DFT results

According to r2SCAN+rVV10, CsCaAsS4 (P21/m) has an absolute value of the nuclear quadrupole coupling constant of calcium of 1.65 MHz, a max. NQR freq. (Ca) of 0.325 MHz, an arsenic electric field gradient (V_zz) of -0.21 ×10²¹ V/m², a (V_xx − V_yy)/V_zz at the As site of 0.07, an absolute value of the nuclear quadrupole coupling constant of arsenic of 1.56 MHz and a max. NQR freq. (As) of 0.781 MHz.

According to DFT-r2SCAN, Sc₂MgNi₂ (#127) has an absolute value of the nuclear quadrupole coupling constant of magnesium of 9.23 MHz, a max. NQR freq. (Mg) of 2.77 MHz, a nickel electric field gradient (V_zz) of 3.54 ×10²¹ V/m², a (V_xx − V_yy)/V_zz at the Ni site of 0.58, an absolute value of the nuclear quadrupole coupling constant of nickel of 13.9 MHz and a max. NQR freq. (Ni) of 7.31 MHz.

At the r2SCAN+rVV10 level, RbLiZnBr₄ (#11) shows an absolute value of the nuclear quadrupole coupling constant of lithium of 0.071 MHz, a max. NQR freq. (Li) of 0.039 MHz, a zinc electric field gradient (V_zz) of -2.99 ×10²¹ V/m², a (V_xx − V_yy)/V_zz at the Zn site of 0.93, an absolute value of the nuclear quadrupole coupling constant of zinc of 8.82 MHz and a max. NQR freq. (Zn) of 2.36 MHz.

According to DFT-r2SCAN, CaNi₂Cu₄ (#139) has an absolute value of the nuclear quadrupole coupling constant of nickel of 0.681 MHz, a max. NQR freq. (Ni) of 0.340 MHz, a copper electric field gradient (V_zz) of 4.50 ×10²¹ V/m², a (V_xx − V_yy)/V_zz at the Cu site of 0.93, an absolute value of the nuclear quadrupole coupling constant of copper of 23.9 MHz and a max. NQR freq. (Cu) of 13.6 MHz.

According to DFT-r2SCAN, La₂Ni₂Zn (#15) has an absolute value of the nuclear quadrupole coupling constant of nickel of 26.0 MHz, a max. NQR freq. (Ni) of 13.1 MHz, a zinc electric field gradient (V_zz) of -3.91 ×10²¹ V/m², a (V_xx − V_yy)/V_zz at the Zn site of 0.22, an absolute value of the nuclear quadrupole coupling constant of zinc of 11.5 MHz and a max. NQR freq. (Zn) of 3.43 MHz.

According to DFT-r2SCAN, Sc2IrGa (P4/mmm) has an absolute value of the nuclear quadrupole coupling constant of gallium of 5.89 MHz and a max. NQR freq. (Ga) of 2.95 MHz.

According to DFT-r2SCAN, NbCo2B2 (I4/mmm) has an absolute value of the nuclear quadrupole coupling constant of cobalt of 25.9 MHz, a max. NQR freq. (Co) of 5.56 MHz and a boron electric field gradient (V_zz) of 0.01 ×10²¹ V/m².

According to r2SCAN+rVV10, Rb₂NaBiBr₆ (#14) has an absolute value of the nuclear quadrupole coupling constant of sodium of 0.384 MHz, a max. NQR freq. (Na) of 0.210 MHz, a bismuth electric field gradient (V_zz) of 2.26 ×10²¹ V/m², a (V_xx − V_yy)/V_zz at the Bi site of 0.76, an absolute value of the nuclear quadrupole coupling constant of bismuth of 23.1 MHz and a max. NQR freq. (Bi) of 3.66 MHz.

According to r2SCAN+rVV10, BaSn₆Bi₂ (#12) has an absolute value of the nuclear quadrupole coupling constant of bismuth of 339 MHz and a max. NQR freq. (Bi) of 54.1 MHz.

According to DFT-r2SCAN, ZrPdIn (#189) has an absolute value of the nuclear quadrupole coupling constant of indium of 104 MHz and a max. NQR freq. (In) of 16.4 MHz.

At the r2SCAN+rVV10 level, In₂VTe₄ (#164) shows an absolute value of the nuclear quadrupole coupling constant of vanadium of 2.59 MHz and a max. NQR freq. (V) of 0.555 MHz.

According to r2SCAN+rVV10, BaBiAlS₄ (#11) has an absolute value of the nuclear quadrupole coupling constant of bismuth of 247 MHz, a max. NQR freq. (Bi) of 39.4 MHz, an aluminum electric field gradient (V_zz) of -0.68 ×10²¹ V/m², a (V_xx − V_yy)/V_zz at the Al site of 0.45, an absolute value of the nuclear quadrupole coupling constant of aluminum of 2.40 MHz and a max. NQR freq. (Al) of 0.695 MHz.

At the DFT-r2SCAN level, Ca₂MnIr₂ (#15) shows an absolute value of the nuclear quadrupole coupling constant of manganese of 50.5 MHz and a max. NQR freq. (Mn) of 14.7 MHz.

At the DFT-r2SCAN level, NbPd5As (P4/mmm) shows an absolute value of the nuclear quadrupole coupling constant of arsenic of 48.5 MHz and a max. NQR freq. (As) of 24.2 MHz.

At the DFT-r2SCAN level, LiCaGdSe₃ (#12) shows an absolute value of the nuclear quadrupole coupling constant of calcium of 1.13 MHz, a max. NQR freq. (Ca) of 0.220 MHz, a gadolinium electric field gradient (V_zz) of 0.59 ×10²¹ V/m², a (V_xx − V_yy)/V_zz at the Gd site of 0.41, an absolute value of the nuclear quadrupole coupling constant of gadolinium of 18.1 MHz and a max. NQR freq. (Gd) of 9.28 MHz.

According to DFT-r2SCAN, SrLaC₄ (#12) has an absolute value of the nuclear quadrupole coupling constant of lanthanum of 67.0 MHz and a max. NQR freq. (La) of 14.3 MHz.

According to DFT-r2SCAN, Na₂BaMg(PO₄)₂ (#164) has an absolute value of the nuclear quadrupole coupling constant of barium of 73.9 MHz, a max. NQR freq. (Ba) of 37.0 MHz, a magnesium electric field gradient (V_zz) of 0.024 ×10²¹ V/m², a (V_xx − V_yy)/V_zz at the Mg site of 0.00, an absolute value of the nuclear quadrupole coupling constant of magnesium of 0.113 MHz and a max. NQR freq. (Mg) of 0.034 MHz.

According to r2SCAN+rVV10, Cs₂(OH)Br (#11) has an absolute value of the nuclear quadrupole coupling constant of hydrogen of 0.317 MHz, a max. NQR freq. (H) of 0.238 MHz, a bromine electric field gradient (V_zz) of -1.00 ×10²¹ V/m², a (V_xx − V_yy)/V_zz at the Br site of 0.32, an absolute value of the nuclear quadrupole coupling constant of bromine of 7.46 MHz and a max. NQR freq. (Br) of 3.79 MHz.

At the DFT-r2SCAN level, BaNiIrZn (#160) shows an absolute value of the nuclear quadrupole coupling constant of nickel of 21.9 MHz, a max. NQR freq. (Ni) of 11.0 MHz, a zinc electric field gradient (V_zz) of 11.2 ×10²¹ V/m², a (V_xx − V_yy)/V_zz at the Zn site of 0.00, an absolute value of the nuclear quadrupole coupling constant of zinc of 33.1 MHz and a max. NQR freq. (Zn) of 9.94 MHz.

At the DFT-r2SCAN level, Sc₄PdGa (#8) shows an absolute value of the nuclear quadrupole coupling constant of gallium of 34.6 MHz and a max. NQR freq. (Ga) of 18.7 MHz.

At the DFT-r2SCAN level, Sc₂NiAu (#123) shows an absolute value of the nuclear quadrupole coupling constant of nickel of 2.42 MHz and a max. NQR freq. (Ni) of 1.21 MHz.

According to DFT-r2SCAN, Na₃Ca₂TaS₆ (#12) has an absolute value of the nuclear quadrupole coupling constant of tantalum of 377 MHz and a max. NQR freq. (Ta) of 79.4 MHz.

At the DFT-r2SCAN level, Zr₃Pt₂In₃ (#189) shows an absolute value of the nuclear quadrupole coupling constant of indium of 159 MHz and a max. NQR freq. (In) of 26.2 MHz.

According to DFT-r2SCAN, ZrTi5Al3 (P63/mcm) has an absolute value of the nuclear quadrupole coupling constant of aluminum of 3.42 MHz and a max. NQR freq. (Al) of 0.930 MHz.